Calculated properties

## Li6ZnO4 (P42/nmc), neutral Zn-on-Li antisite (site 2 of 2), 44-atom cell, from the pure elements
PBE results
defect formation energy: 3.55 eV

## Ba2AlTaO6 (P4/mmm), neutral Ta vacancy, 40-atom cell, from the pure elements
LDA results
remark: doubtful: it includes the strain energy of another functional's geometry
defect formation energy: 15.92 eV